Q: What does harmonic transition-state theory on r2SCAN+rVV10//rev-vdW-DF2 give for the reaction ScCp2Cl* → Sc(cyclo[CCHCHCHCH])CpCl* + H* on Al/Sc-terminated Al3Sc(111) (remark: the same calculation in rev-vdW-DF2 missed its lab check on barriers; an adsorbate's ring lies on the surface, and has nearly left its metal)?
A: The common logarithm of the rate constant of the back reaction in s⁻¹ per site, at 300 °C and unit coverages is -0.3.

Task: estimate the harmonic transition-state theory on rev-vdW-DF2 result for Si2H6* + Br* → SiH3SiH2* + HBr* at the Si-terminated (110) facet of Mo3Si with 7.4 Br per nm² already preadsorbed (in-plane cell area 1.35 nm²) (remark: this method missed its lab check on clean surfaces' barriers; the layer rearranges into a higher form than its reference, and a lower one may exist; an adsorbed state may be short-lived; the barrier may be too low, as DFT didn't follow the whole path).
Answer: common logarithm of the rate constant of the back reaction in s⁻¹ per site, at 300 °C and unit coverages 3.0

Task: estimate the harmonic transition-state theory on r2SCAN+rVV10//rev-vdW-DF2 result for the Si3H8* → SiH3SiHSiH3* + H* step on Co/Si-terminated CoSi(100) carrying 0.6 preadsorbed 1,4-diisopropyl-1,4-diazabutadiene (iPr-dad) ligands per nm² (1.56 nm² cell, iPr-dad: 1,4-diisopropyl-1,4-diazabutadiene) (remark: the same calculation in rev-vdW-DF2 missed its lab check on clean surfaces' barriers; the slab's lower magnetic state isn't used).
Answer: common logarithm of the rate constant of the back reaction in s⁻¹ per site, at 300 °C and unit coverages 4.5 and log10 of the reactive sticking probability at 300 °C, assuming no blocking by the layer 0.0

Task: estimate the harmonic transition-state theory on r2SCAN+rVV10//rev-vdW-DF2 result for the formation of CH2CHCH2* and H* from CH3CHCH2* on the Al/Rh-terminated RhAl(110) slab with Al(CH3) preadsorbed at a surface density of 5.9 nm⁻² (in-plane cell area 1.01 nm²) (remark: the same calculation in rev-vdW-DF2 missed its lab check on clean surfaces' barriers; the surface itself rearranges; an adsorbed state may be short-lived; the layer rearranges into a higher form than its reference, and a lower one may exist).
Answer: common logarithm of the rate constant of the back reaction in s⁻¹ per site, at 300 °C and unit coverages 1.4

Task: estimate the harmonic transition-state theory on optB88-vdW//rev-vdW-DF2 result for the reaction SiH3CH3* → CH3* + SiH3* on Si-terminated CoSi2(111) precovered with 5.4 CH3 per nm² (1.12 nm² cell) (remark: the same calculation in rev-vdW-DF2 missed its lab check on clean surfaces' barriers; the surface itself rearranges; the layer rearranges into a lower form than its reference).
Answer: common logarithm of the rate constant of the back reaction in s⁻¹ per site, at 300 °C and unit coverages -9.7

Task: estimate the harmonic transition-state theory on optB88-vdW//rev-vdW-DF2 result for scission of surface-bound CH3C(C)CH into surface-bound CH3CCH and a carbon adatom on the Al/Co termination of CoAl(110) (remark: the same calculation in rev-vdW-DF2 missed its lab check on barriers).
Answer: common logarithm of the rate constant of the back reaction in s⁻¹ per site, at 300 °C and unit coverages 1.1

Q: What does harmonic transition-state theory on optB88-vdW//rev-vdW-DF2 give for CuCl* → Cu* + Cl* on θ-CuAl2(001) (Al-terminated) with 5.5 Cu/nm² preadsorbed (in-plane cell area 1.46 nm²) (remark: the same calculation in rev-vdW-DF2 missed its lab check on clean surfaces' barriers; the surface itself rearranges; an adsorbed state may be short-lived; the layer has a lower arrangement that the search missed; the layer rearranges into a lower form than its reference; a lower path, on which other bonds change too, may exist)?
A: The common logarithm of the rate constant of the back reaction in s⁻¹ per site, at 300 °C and unit coverages is 5.2.

Q: What does harmonic transition-state theory on RPBE//rev-vdW-DF2 give for the reaction MoCp2Cl2* → MoCp2Cl* + Cl* on Mo(110) (remark: an adsorbate's ring lies on the surface, and has nearly left its metal; it probably has a faster way to split; further bonds break past the saddle)?
A: The common logarithm of the rate constant of the back reaction in s⁻¹ per site, at 300 °C and unit coverages is -11.8.